Q: What does DFT (PBEsol) give for the point defect H_i^× in lithium cobalt phosphate in I-4 (supercell of 35 atoms)?
A: The net spin magnetisation per cell is 14 μB and the maximum local spin moment is 2.490 μB.

Task: estimate the TPSS result for the point defect Sb_Pb (site 3 of 3) in Pb6 Se1 Te5 in P-3m1 (substituted fraction x = 1/18) (remark: doubtful).
Answer: net spin magnetisation per cell 0.280 μB and maximum local spin moment 0.030 μB

Q: What does DFT (PBEsol) give for the point defect H_O (site 1 of 2) in Ge1 Hf1 O4 in P6_3mc (substituted fraction x = 1/24)?
A: The net spin magnetisation per cell is 1 μB.

Q: What does LDA+U give for As substituting for Se (next to 3 Cd and 1 Mg) in MgCd2ZnSe4 in R3m (25% As) (remark: doubtful)?
A: The net spin magnetisation per cell is 0.184 μB and the maximum local spin moment is 0.080 μB.